Calculated properties

Formula, Case, Functional, Remark, Isotropic ²⁷Al hyperfine coupling a [MHz], Axial ²⁷Al hyperfine coupling b (A∥ = a + 2b) [MHz]
wurtzite AlN, "point defect Cr_Al, charge -2, spin 5/2, about C3v symmetry, nucleus: Al with 4 N at 1.88 to 1.89 Å, 5.1 Å from the atom with the most spin", PBEsol on HSE06 geometries, the isotropic part lacks core polarization, 3.19, 0.28